First-principles data

Q: What does OFR2 give for Al<sub>As</sub> (site 2 of 2) in Cs<sub>2</sub>Mo<sub>3</sub>As<sub>3</sub> (cesium molybdenum arsenide) (#187) (1 in 12)?
A: The near-Fermi-level density of states (DOS, window half-width ≈ 0.4 eV) is 0.562 states/eV per atom.

Task: estimate the DFT-LDA result for TaNb<sub>2</sub>Ag<sub>6</sub> intermetallic (#166).
Answer: near-Fermi-level density of states (DOS, window half-width ≈ 0.4 eV) 0.424 states/eV per atom